r2SCAN+rVV10 gives PdVTe4 (Cm) a V quadrupolar coupling constant CQ (absolute value) of 3.67 MHz and a highest V NQR frequency of 0.785 MHz.